Calculated properties

[DFT-LDA] beta-GaSe (P63/mmc), sheet, 1 layer: conduction-band effective mass = 0.15 m_e
[GGA-PBEsol] K2RbCl3 (I4/mmm, #139), (110) surface plane, d_slab = 9.5 Å: ionization potential = 6.14 eV
[GGA-PBE] Al4P3As (R3m, #160): reciprocal of the direction-averaged inverse hole effective mass = 0.339 m_e, GH = 45.19 GPa, Young's modulus (Voigt–Reuss–Hill average) = 113.8 GPa, C11 = 147.4 GPa, C12 = 48.85 GPa
[r2SCAN meta-GGA] GeSi2C2Sn (Cm): lattice parameter a = 11.43 angstrom, unit-cell parameter b = 3.481 angstrom, c = 5.036 angstrom, theoretical density = 4.946 g/cm3, mean nearest-neighbor separation = 2.021 angstrom, lattice angle β of the conventional cell = 114.6 deg
[PBE+D3(BJ)] TaWSe4 (P-6m2, #187), In substitutional on W (In_W), substituted fraction x = 1/4: lattice parameter a = 3.427 angstrom, c = 12.60 angstrom, average of the 6 shortest interatomic distances from the doping site = 2.700 angstrom, volume change per atom = 3.633 %
[GGA-PBE] In2GaAs3 (Cm, #8), neutral Ga antisite on the As site (Ga_As) (next to 2 Ga and 2 In), biaxially strained by -1% in the (001) plane, supercell of 30 atoms, pure-element chemical potentials (remark: doubtful): E_form = 1.67 eV
[CHGNet 0.3.0 (machine-learned potential)] rutile-type SiO2, (001) surface plane, d_slab = 6.7 Å: surface formation energy = 2.18 J/m²; vs expt.: SiO2 (amorphous): mean surface energy 0.259 J/m² (296 K, heat of solution)
[GGA-PBEsol] InB5N6 (Cm, #8): conduction-band effective mass = 0.49 m_e
[DFT-LDA] SnGeS4 (P2/m, #10) (remark: doubtful): conduction-band effective mass = 0.49 m_e
[r2SCAN meta-GGA] Ru5Si3 (Pbam): near-Fermi-level density of states (DOS, window half-width ≈ 0.4 eV) = 0.671 states/eV per atom
[PBE+D3] Mg2Hg2ZnTe5 (Cm, #8): reciprocal of the direction-averaged inverse hole effective mass = 0.171 m_e
[GGA-PBEsol] SrCuSb (P6_3/mmc, #194), neutral Cu interstitial (Cu_i), 24-atom supercell, elemental reference states: E_form = 1.63 eV